First-principles data

We ran DD-PBE0 on HSE06 geometries on Ag on Ga's site in wurtzite GaN in P63mc (charge -1, spin 1/2, about C3v symmetry, nucleus: Ga with 4 N at 1.92 to 1.96 Å, 1.92 Å from the atom with the most spin, mean of 3 alike) and found that its ⁶⁹Ga quadrupole coupling constant is 8.96 MHz and its N↑ − N↓ in the atom's Voronoi cell is -0.001 electrons.
When gallium-site lithium next to gallium-site zirconium in β-gallia (charge +1, spin 1, on the Ga site with 4 O at a mean 1.84 Å and the Ga site with 6 O at a mean 2.00 Å, about C1 symmetry, nucleus: Ga with 6 O at 1.92 to 2.09 Å, 2.02 Å from the atom with the most spin) is calculated with PBEsol on HSE06 geometries, the ⁶⁹Ga quadrupole coupling constant is 10.8 MHz and the N↑ − N↓ in the atom's Voronoi cell is -0.005 electrons.